Computed values

| Compound | Space group | Case | Method | Remark | Result |
|---|---|---|---|---|---|
| wurtzite aluminum nitride | - | defect pair of a vacancy on the N sublattice and B at the Al position (VN–BAl), total magnetic moment 0 μB for q = +1 and 1 μB for q = 0 | HISS | such barriers missed their lab check, and real ones can be far lower | electron capture barrier Eb (classical, CCD, initial charge state q = +1) 0.19 eV; Marcus barrier for electron capture in charge state +1 0.04 eV |
| zinc blende gallium(III) arsenide | F-43m | defect pair of a vacancy on the Ga sublattice and Zn at the Ga position (VGa–ZnGa), total magnetic moment 2 μB for q = 0 and 1 μB for q = -1 | HSE06 | the same atoms are lower as another defect; it has rearranged away from the named sites; one vibration describes it poorly; such barriers missed their lab check, and real ones can be far lower | classical hole-capture energy barrier from the crossing of the configuration-coordinate curves, initial charge -1 0.00 eV; hole capture barrier from Marcus theory (initial charge state -1) 0.00 eV |
| diamond cubic silicon | - | defect pair of a Si self-interstitial and substitutional Sb (Si_i–Sb_Si), μ_tot(q = +1) = 0 μB, μ_tot(q = 0) = 1 μB, q = +1 in a metastable atomic configuration | HISS | it has rearranged away from the named sites; such barriers missed their lab check, and real ones can be far lower | classical hole-capture energy barrier from the crossing of the configuration-coordinate curves, initial charge 0 0.79 eV; hole capture barrier from Marcus theory (initial charge state 0) 0.38 eV |
| α-Al2O3 | R-3c | W on Al's site, net spin 3 μB at charge 0 and 2 μB at charge -1 | HISS | a lower electronic state was found; a lower state was found; such barriers missed their lab check, and real ones can be far lower | electron capture barrier Eb (classical, CCD, initial charge state q = 0) 0.02 eV; Marcus barrier for electron capture in charge state 0 0.01 eV |